DFT results

Calculations on the neutral point defect Iᵢ in IK₂LaO₆ (Fm3̄m) (40-atom supercell, referenced to the pure elements) with HSE06 (remark: doubtful: it includes the strain energy of another functional's geometry) yield a formation enthalpy of 7.34 eV.